compound	symmetry	case	functional	remark	result
SrAl2HfO6	P4/mmm	-	r²SCAN+rVV10	-	hole mass (harmonic mean over directions) 1.736 m_e
Al₃PAs₂	I4̄m2	-	SCAN	-	hole mass (harmonic mean over directions) 0.294 m_e
PbSe₂O₅	P2₁/c	-	DFT-PBE	-	hole mass (harmonic mean over directions) 1.502 m_e
ordered Y₃Sc₀.₅Al₀.₅N₄	C2/m	-	mBJ	-	hole mass (harmonic mean over directions) 0.466 m_e
Mg₃F₂Br₄	I4/mmm	(001) plane strained biaxially by +2.4%	DFT-PBEsol	-	hole mass (harmonic mean over directions) 1.373 m_e; energy relative to the unstrained cell 4.983 meV/atom; mean in-plane stress, positive in tension 1.318 GPa
H₄MnO₂BrCl	Cm	+1.5% [010] uniaxial strain	DFT-PBE	doubtful	hole mass (harmonic mean over directions) 2.048 m_e
ordered LiTa₀.₅Nb₀.₅O₃	R3̄	-1.5% [11̄00] uniaxial strain	DFT-PBE	doubtful	hole mass (harmonic mean over directions) 1.761 m_e
defect chalcopyrite Ga₂CdSe₄	-	-	DFT-PBE	-	hole mass (harmonic mean over directions) 0.322 m_e